Computed values

Within r²SCAN, SrNiC2 in Amm2 is found to have a maximum longitudinal piezoelectric modulus e of 0.21 C/m2, a longitudinal d_max of 2.4 pC/N, a maximum shear piezoelectric charge constant of 3.8 pC/N, a magnitude of the piezoelectric charge constant under hydrostatic pressure of 2.7 pC/N, a maximum longitudinal piezoelectric voltage coefficient of 14.9 mV m/N and a largest squared electromechanical coupling coefficient for thickness vibration of 0.1 %.
trigonal Cs4Au6S5 in P31m was studied in r2SCAN+rVV10 and r2SCAN, where its maximum longitudinal piezoelectric modulus e equals 0.09 C/m2, its longitudinal d_max equals 3.3 pC/N, its maximum shear piezoelectric charge constant equals 6.5 pC/N, its magnitude of the piezoelectric charge constant under hydrostatic pressure equals 4.4 pC/N, its maximum longitudinal piezoelectric voltage coefficient equals 50.6 mV m/N and its largest squared electromechanical coupling coefficient for thickness vibration equals 0.5 %.
CsMoO3(IO3) in Pna21 was studied in r²SCAN, where its maximum longitudinal piezoelectric modulus e equals 2.49 C/m2, its longitudinal d_max equals 35.2 pC/N, its maximum shear piezoelectric charge constant equals 31.7 pC/N, its magnitude of the piezoelectric charge constant under hydrostatic pressure equals 19.1 pC/N, its maximum longitudinal piezoelectric voltage coefficient equals 138 mV m/N and its largest squared electromechanical coupling coefficient for thickness vibration equals 31.2 %.
NiFeV4O12 in C2 was studied in r2SCAN+U and HSE06, where its maximum longitudinal piezoelectric modulus e equals 0.13 C/m2, its longitudinal d_max equals 3.9 pC/N, its maximum shear piezoelectric charge constant equals 11.8 pC/N, its magnitude of the piezoelectric charge constant under hydrostatic pressure equals 0.5 pC/N, its maximum longitudinal piezoelectric voltage coefficient equals 44.2 mV m/N and its largest squared electromechanical coupling coefficient for thickness vibration equals 0.2 %.
Within r²SCAN, orthorhombic SrAg2SnS4 in I222 is found to have a maximum longitudinal piezoelectric modulus e of 0.07 C/m2, a longitudinal d_max of 2.5 pC/N, a maximum shear piezoelectric charge constant of 9.6 pC/N, a magnitude of the piezoelectric charge constant under hydrostatic pressure of 0.0 pC/N, a maximum longitudinal piezoelectric voltage coefficient of 19.6 mV m/N and a largest squared electromechanical coupling coefficient for thickness vibration of 0.1 %.
Within r²SCAN, monoclinic Ag2HgSiSe2S2 in C2 is found to have a maximum longitudinal piezoelectric modulus e of 0.51 C/m2, a longitudinal d_max of 18.6 pC/N, a maximum shear piezoelectric charge constant of 37.3 pC/N, a maximum longitudinal piezoelectric voltage coefficient of 125 mV m/N, a largest squared electromechanical coupling coefficient for thickness vibration of 2.9 % and a peak electromechanical coupling k² of the shear thickness mode of 16.0 %.
Within r2SCAN+rVV10 and r2SCAN, cubic Ag3TaTe4 in P-43m is found to have a maximum longitudinal piezoelectric modulus e of 0.12 C/m2, a longitudinal d_max of 7.5 pC/N, a maximum shear piezoelectric charge constant of 13.0 pC/N, a magnitude of the piezoelectric charge constant under hydrostatic pressure of 0.0 pC/N, a maximum longitudinal piezoelectric voltage coefficient of 114 mV m/N and a largest squared electromechanical coupling coefficient for thickness vibration of 0.7 %.
Within r2SCAN+rVV10 and HSE06, tetragonal MnGaAlSe4 in I-4 is found to have a maximum longitudinal piezoelectric modulus e of 0.12 C/m2, a longitudinal d_max of 2.1 pC/N, a maximum shear piezoelectric charge constant of 6.1 pC/N, a magnitude of the piezoelectric charge constant under hydrostatic pressure of 0.0 pC/N, a maximum longitudinal piezoelectric voltage coefficient of 27.9 mV m/N and a largest squared electromechanical coupling coefficient for thickness vibration of 0.2 %.